DFT results

With HSE, we obtain for TlZnScSe3 in #63 a volume of 25.7 Å³ per atom.
Calculations on C14 HfAl2 in P63/mmc with GGA-PBEsol yield a volume of 16.9 Å³ per atom.
With r²SCAN, we obtain for YGe3 in #63 a volume of 20.7 Å³ per atom.
With r²SCAN, we obtain for RhIrP in Pnma a volume of 13.6 Å³ per atom.
Calculations on Zr3Pb2C2 in #166 with r²SCAN+rVV10 yield a volume of 18.4 Å³ per atom.
With r²SCAN, we obtain for BeZnSn2As4 in #82 a volume of 23.7 Å³ per atom.
Calculations on Sr3RhSn3 in C2/m with r²SCAN yield a volume of 30.4 Å³ per atom.
With r²SCAN, we obtain for GdCu8Mg3InSi3Te4Se12 in #6 a volume of 23.9 Å³ per atom.